DFT results

An Al atom (in C4H10AlO; bonded to O and C, and to 2 N of the surface) of the adsorbed product of the step N-H* + AlMe2(OiPr) → N-AlMe(OiPr)* + CH4 on fully NH-covered TiN(111), with NH on the N sites that continue the bulk lattice (surface coverage 1.08 nm⁻²) was studied in PBEsol ΔSCF on r2SCAN+rVV10 geometries (remark: not checked against measurements; an idealized termination; the product may have lower forms; the hole is probably overscreened in this small cell), where its core-level Al 2p3/2 binding-energy shift (relative to Al bonded to O and 2 C in gaseous AlMe2(OiPr), after adding the adsorbate-free surface's work function) equals -3.60 eV. Within HSE06 ΔSCF on r2SCAN+rVV10 geometries, an Al atom (in AlHO; bonded to O, and to 3 O of the surface) of the adsorbed product of the step (O)2AlMe* + H2O → (O)2Al(OH)* + CH4 (earlier: AlMe3 monomer binds at O-H and loses Me as CH4, then the grafted group loses Me as CH4 to another O-H) on hydroxylated α-Al2O3(0001), with 15.3 bridging OH per nm² (coverage 0.73 per nm²) (remark: its lab check passed, but had no case like this; the product may have lower forms) is found to have a ΔE_B(Al 2p3/2) relative to the substrate line of 0.15 eV. A surface Al atom (bonded to 3 N, and to N of the adsorbate; 0.1 Å above the adsorbate-free surface's top heavy atom; Al-N 1.81 to 1.93 Å, Al-adsorbate N 1.93 Å) beside reacted Sn(NMe2)4 (split into C4H12N2Sn (on Al and N), C2H6N (on Al and N) and C2H6N (on Al)) on clean AlN(101̄0) surface (surface coverage 0.59 nm⁻²) was studied in HSE06 ΔSCF on r2SCAN+rVV10 geometries (remark: its lab check passed, but had no case like this; other products may be lower), where its ΔE_B(Al 2p3/2) relative to the substrate line equals -0.26 eV. Within PBEsol ΔSCF on r2SCAN+rVV10 geometries, an Al atom (in C2H6Al; bonded to 2 C, and to 3 Cu of the surface) of the adsorbed product of the step AlMe3 → AlMe2* + Me* on bare Cu(111) (coverage 1.14 per nm²) (remark: not checked against measurements; the product may have lower forms) is found to have a core-level Al 2p3/2 binding-energy shift (relative to Al bonded to 3 C in gaseous AlMe3, after adding the adsorbate-free surface's work function) of -1.99 eV. Within PBEsol ΔSCF on r2SCAN+rVV10 geometries, an Al atom (in AlCl2; bonded to 2 Cl, and to 3 O of the surface) of reacted AlCl3 (split into AlCl2 (on Hf and O) and Cl (on Hf)) on hydroxylated monoclinic HfO2(001), with 7.6 bridging OH per nm² (coverage 0.95 per nm²) (remark: not checked against measurements; other products may be lower) is found to have a ΔE_B(Al 2p3/2) relative to Al bound to 3 Cl in AlCl₃(g) of -3.03 eV. An Al atom (bonded to 3 O, and to O of the surface) of intact adsorbed Al(OEt)3 on α-cristobalite SiO₂(101) with 4.9 Q³ silanols/nm² (surface coverage 0.61 nm⁻²) was studied in r2SCAN ΔSCF on r2SCAN+rVV10 geometries (remark: not checked against measurements), where its core-level Al 2p3/2 binding-energy shift (relative to Al bonded to 3 O in gaseous Al(OEt)3) equals -0.40 eV, its initial-state part of the Al 2p3/2 shift (relative to Al bonded to 3 O in gaseous Al(OEt)3) equals 0.25 eV and its final-state (screening) part of the Al 2p3/2 shift (relative to Al bonded to 3 O in gaseous Al(OEt)3) equals -0.65 eV. Within PBEsol ΔSCF on r2SCAN+rVV10 geometries, an Al atom (in C2H5Al; bonded to C, and to 2 N and Ga of the surface) of reacted AlEt3 (split into C2H5Al (on Ga and N) and 2 × C2H5 (on Ga)) on bare GaN(10-10) (coverage 1.01 per nm²) (remark: not checked against measurements; other products may be lower) is found to have an Al 2p3/2 core-electron binding energy shift (ΔCEBE) from Al attached to 3 C in gaseous Al(C2H5)3 of 0.13 eV. An Al atom (in AlClHO; bonded to O and Cl, and to 2 O of the surface) of the adsorbed product of the step O-AlMeCl* + H2O → O-AlCl(OH)* + CH4 (earlier: AlMe2Cl monomer binds at O-H and loses Me as CH4) on hexagonal La₂O₃(0001) hydroxylated to 10.0 OH groups/nm² (surface coverage 0.83 nm⁻²) was studied in PBEsol ΔSCF on r2SCAN+rVV10 geometries (remark: not checked against measurements; one of several forms of this termination; the surface is metastable, as it has a lower form; the product may have lower forms; a little less sure, as it converged slowly), where its Al 2p3/2 photoelectron binding-energy shift ΔE_b, taking Al bonded to 2 C and Cl in gaseous AlCl(CH3)2 as zero equals -3.09 eV. Within HSE06 ΔSCF on r2SCAN+rVV10 geometries, an Al atom (in C2H5Al; bonded to C, and to 3 O of the surface) of the adsorbed product of the step O-H* + O-AlEt2* → (O)2AlEt* + C2H6 (earlier: AlEt3 monomer binds at O-H and loses Et as C2H6) on amorphous InGaZnO4 with 6.9 OH per nm² (coverage 0.86 per nm²) (remark: not checked against measurements; one small patch, and a learned potential made the glass; the surface is metastable, as it has a lower form; the product may have lower forms) is found to have an Al 2p3/2 core-electron binding energy shift (ΔCEBE) from Al attached to 3 C in gaseous Al(C2H5)3 of -0.91 eV. Within PBEsol ΔSCF on r2SCAN+rVV10 geometries, an Al atom (in C4H10AlO; bonded to O and C, and to 2 O of the surface) of the adsorbed product of the step O-H* + AlMe2(OiPr) → O-AlMe(OiPr)* + CH4 on germanium (100) surface (2×1) whose dimers each carry one hydrogen atom and one OH group, with all the groups on the same side of the row (surface coverage 0.78 nm⁻²) (remark: not checked against measurements; the product may have lower forms) is found to have an E_B(Al 2p3/2) − E_B(Al 2p3/2 of gaseous AlMe2(OiPr), site bonded to O and 2 C) of -1.66 eV. An Al atom (in AlCl; bonded to Cl, and to 3 N of the surface) of reacted AlCl3 (split into AlCl (on N) and 2 × Cl (on Si)) on bare (101̄0)-oriented β-Si₃N₄ surface (surface coverage 0.76 nm⁻²) was studied in PBEsol ΔSCF on r2SCAN+rVV10 geometries (remark: not checked against measurements; other products may be lower), where its ΔE_B(Al 2p3/2) relative to Al bound to 3 Cl in AlCl₃(g) equals -2.34 eV.